First-principles data

BaF6KPd (space group Cm) by r2SCAN shifted to the HSE06 gap → onset of direct absorption at 1 per μm 3.42 eV, theoretical onset above band gap 0.52 eV, onset of direct absorption at 10 per μm 3.45 eV, direct absorption at 589 nm 0.00 per μm, efficiency of an ideal solar cell 0.5 μm thick by direct absorption 1.6 %